First-principles data

When Al-site Ti paired with Al-site Zr in wurtzite aluminum nitride (most stable geometry for each charge state) is calculated with DFT (r2SCAN) (remark: not checked against measurements), the transition level above valence band (+1/0) is 3.41 eV, the pressure coefficient of the transition level's height above the valence band (+1/0) is 3 meV/GPa and the pressure coefficient of the transition level's depth below the conduction band (+1/0) is 39 meV/GPa.

We ran r²SCAN+rVV10 with HSE06 band edges on As-site Li in monoclinic arsenic tritelluride (Wyckoff letter i, multiplicity 4, bonded to 3 Te, mean bond length 2.67 Å) (remark: spin-orbit coupling matters here, and is left out; this method missed its lab check) and found that its transition level above valence band (0/-2) is 0.14 eV and its transition level below conduction band (0/-2) is 0.62 eV.

As measured, GaP (F-43m) has a defect level above the valence band of 0.54 eV (for Cu, deep acceptor, Cu3+ (d8)) and a defect level above the valence band of 540 meV (for Cu, acceptor, Cu3+ (d8)). We ran HISS on Cu on Ga's site in zinc-blende GaP [F-43m] (net spin 2 μB at charge 0 and 1 μB at charge -1) (remark: this method missed its lab check) and found that its transition level above valence band (0/-1) is 0.38 eV and its transition level below conduction band (0/-1) is 2.16 eV.

When Si-site Sc paired with a Si-on-C antisite defect in 4H-silicon carbide (most stable geometry for each charge state) is calculated with hybrid DFT (HSE06) (remark: its two charges lie on unlike sites or axes; one charge is only metastable; not checked against measurements), the transition level above valence band (+3/+1) is 0.95 eV, the pressure coefficient of the transition level's height above the valence band (+3/+1) is 22 meV/GPa and the pressure coefficient of the transition level's depth below the conduction band (+3/+1) is -19 meV/GPa.

We ran r²SCAN with HSE06 band edges on the Au interstitial in HZO (HfZrO4) [#65] (remark: a lower state may be missing; spin-orbit coupling matters here, and is left out; less sure for a partly filled d or f shell; an unsure finite-size correction; the carriers may be the host's own; a charge may not be stable; the host's gap may be too narrow) and found that its transition level above valence band (+5/+4) is 0.79 eV and its transition level below conduction band (+5/+4) is 4.51 eV.

We ran r²SCAN+rVV10 with HSE06 band edges on the Al interstitial in Ge4SeS3 [#2] (ordered alloy) (remark: a lower state may be missing; a charge may not be stable) and found that its transition level above valence band (+3/+2) is 0.41 eV, its transition level below conduction band (+3/+2) is 1.21 eV, its transition level above valence band (+2/+1) is 0.48 eV and its transition level below conduction band (+2/+1) is 1.13 eV.

We ran DFT (r2SCAN) on In-site Hf paired with O-site N in bixbyite indium(III) oxide (most stable geometry for each charge state) (remark: the pair may not be bound; its two charges lie on unlike sites or axes; not checked against measurements) and found that its transition level above valence band (+2/+1) is 0.48 eV, its pressure coefficient of the transition level's height above the valence band (+2/+1) is -16 meV/GPa and its pressure coefficient of the transition level's depth below the conduction band (+2/+1) is 50 meV/GPa.

When the Au interstitial in antiferroelectric PZO is calculated with hybrid DFT (HSE06) (remark: a lower state may be missing; spin-orbit coupling matters here, and is left out; the carriers may be the host's own; less sure for a partly filled d or f shell; the host's gap is unsure; this method missed its lab check), the transition level above valence band (+3/+1) is 1.21 eV, the transition level below conduction band (+3/+1) is 2.72 eV, the transition level above valence band (+1/-1) is 2.83 eV and the transition level below conduction band (+1/-1) is 1.09 eV.

We ran DD-r²SCAN on Pt on Zn's site in wurtzite ZnO [P63mc] (net spin 2 μB at charge +2 and 1 μB at charge +1) (remark: the spin is unsure) and found that its transition level above valence band (+2/+1) is 1.08 eV and its transition level below conduction band (+2/+1) is 2.27 eV.

When a Si-on-Hf antisite defect paired with a vacant Hf site in zircon-type hafnium orthosilicate (most stable geometry for each charge state) is calculated with hybrid DFT (HSE06) (remark: not checked against measurements), the transition level above valence band (0/-1) is 1.24 eV, the pressure coefficient of the transition level's height above the valence band (0/-1) is 8 meV/GPa and the pressure coefficient of the transition level's depth below the conduction band (0/-1) is 16 meV/GPa.

When interstitially incorporated Fe in amorphous Al2O3 (energetically preferred site of each cell, arithmetic mean over cells) is calculated with PBEsol on r²SCAN geometries (remark: not checked against measurements; a learned potential made the glass), the transition level above valence band (+3/+2) is 0.51 eV, the transition level above valence band (+2/+1) is 2.40 eV, the transition level above valence band (+1/0) is 3.13 eV and the transition level above valence band (0/-1) is 3.37 eV.

When the Mg interstitial in Al4Sb3As [#215] (ordered alloy) is calculated with hybrid DFT (HSE06) (remark: a lower state may be missing; the guest may have taken a host atom's site; spin-orbit coupling matters here, and is left out; this method missed its lab check), the transition level above valence band (+2/0) is 0.87 eV and the transition level below conduction band (+2/0) is 0.56 eV.

When Hf-site W paired with a vacant O site in monoclinic hafnia (3-fold Hf-coordinated O site, mean distance 2.08 Å, total magnetic moment 2 μB for q = -2 and 1 μB for q = -3) is calculated with HISS (remark: the spin is unsure; this method missed its lab check), the transition level above valence band (-2/-3) is 5.83 eV and the transition level below conduction band (-2/-3) is 0.75 eV.

We ran DD-RSH-CAM on Al-site Nb in InAl3P4 [#215] (ordered alloy) (remark: less sure for a partly filled d or f shell) and found that its transition level above valence band (+1/0) is 1.07 eV, its transition level below conduction band (+1/0) is 1.48 eV, its transition level above valence band (0/-1) is 2.40 eV and its transition level below conduction band (0/-1) is 0.15 eV.

When Y-site Li in YAl3N4 [#8] (ordered alloy) is calculated with hybrid DFT (HSE06) (remark: the host's gap may be too narrow; not converged with the cell's size), the transition level above valence band (+1/0) is 1.15 eV, the transition level below conduction band (+1/0) is 2.58 eV, the transition level above valence band (0/-2) is 1.97 eV and the transition level below conduction band (0/-2) is 1.76 eV.

We ran DD-RSH-CAM on Mg-site Ru in MgZn7Se8 [#216] (ordered alloy) (remark: less sure for a partly filled d or f shell) and found that its transition level above valence band (0/-1) is 2.41 eV and its transition level below conduction band (0/-1) is 0.79 eV.

We ran hybrid DFT (HSE06) on O-site C paired with Si-site Hf in α-quartz silicon dioxide [#154] (most stable geometry for each charge state) (remark: depends on the cell's size; the pair may not be bound; its two charges lie on unlike sites or axes; not checked against measurements) and found that its transition level above valence band (+1/0) is 2.98 eV, its pressure coefficient of the transition level's height above the valence band (+1/0) is 147 meV/GPa and its pressure coefficient of the transition level's depth below the conduction band (+1/0) is -42 meV/GPa.

We ran DD-RSH-CAM on Ce-site Rh in ceria (cerium dioxide) (remark: less sure for a partly filled d or f shell; r2SCAN misplaces the host's 4f levels; a charge may not be stable) and found that its transition level above valence band (+6/+5) is 1.24 eV, its transition level below conduction band (+6/+5) is 3.89 eV, its transition level above valence band (+5/+4) is 1.35 eV and its transition level below conduction band (+5/+4) is 3.79 eV.

When Si-site B paired with Si-site C in β-silicon nitride [#176] (spin-polarized, total moment 1 μB at charge state 0 and 0 μB at charge state -1, not the lowest-energy structure but a metastable one at charge state -1) is calculated with DD-r²SCAN (remark: the pair isn't bound at some charges), the transition level above valence band (0/-1) is 2.28 eV and the transition level below conduction band (0/-1) is 4.67 eV.

When Cd-site K in sphalerite-type cadmium telluride is calculated with hybrid DFT (HSE06) (remark: spin-orbit coupling matters here, and is left out; a lower state may be missing; not checked against measurements), the transition level above valence band (+1/-1) is 0.46 eV and the transition level below conduction band (+1/-1) is 1.11 eV.

We ran hybrid DFT (HSE06) on Mg on Sc's site next to N on O's site in cubic Sc2O3 [Ia-3] (in its lowest form at each charge) (remark: not checked against measurements) and found that its transition level above valence band (+3/+2) is 1.24 eV, its pressure coefficient of the transition level's height above the valence band (+3/+2) is -17 meV/GPa and its pressure coefficient of the transition level's depth below the conduction band (+3/+2) is 25 meV/GPa.

When Pd on Al's site in Al8SbAs7 [F-43m] (an ordered alloy, on the 16e site with 3 As + 1 Sb neighbours at a mean 2.49 Å) is calculated with r²SCAN with HSE06 band edges (remark: less sure for a partly filled d or f shell; a lower state may be missing), the transition level above valence band (+1/0) is 0.36 eV, the transition level below conduction band (+1/0) is 1.29 eV, the transition level above valence band (0/-1) is 1.04 eV and the transition level below conduction band (0/-1) is 0.61 eV.

When Al-site Li in cubic aluminum arsenide is calculated with hybrid DFT (HSE06) (remark: may be too deep), the transition level above valence band (0/-1) is 0.42 eV and the transition level below conduction band (0/-1) is 1.67 eV.

We ran DFT (r2SCAN) on Ga-site Sn paired with a vacant As site in zinc-blende gallium(III) arsenide [#216] (M_tot = 0 μ_B at q = +2, M_tot = 1 μ_B at q = +1) (remark: one charge is never the lowest (negative U); this method missed its lab check) and found that its transition level above valence band (+2/+1) is 0.44 eV and its transition level below conduction band (+2/+1) is 0.52 eV.